First-principles data

Calculations on a neutral V(Te) center (site 4 of 6) in ordered MoS0.5Te1.5 (P3m1) (36-atom simulation cell) with r²SCAN+rVV10 yield an average outward relaxation of the first-neighbor shell around the defect of 0.158 Å and a max. displacement of host atoms of 0.270 Å.
With r2SCAN meta-GGA, we obtain for PtFeCr2Zr8 (C222) (remark: doubtful: it includes the strain energy of another functional's geometry) an energy of mixing ΔE_mix (reference states: Zr8Fe3Pt and Zr8Cr3Pt, both in space group C222) of -19.55 meV/atom.
Calculations on Ti2WCo (Cmmm) with r2SCAN meta-GGA yield a lattice parameter a of 4.348 Å, a unit cell dimension b of 4.351 Å, a unit-cell edge length c of 6.190 Å, a density of 9.600 g/cm^3, a mean nearest-neighbor separation of 2.651 Å and an average bond length from Co to its 8 closest atoms of 2.633 Å.
With SG4, we obtain for a neutral H(i) center in Ru2Mg2P (C2/m) (30-atom simulation cell) a mean density of states in a window of roughly ±0.4 eV centred on EF of 0.376 states/eV per atom.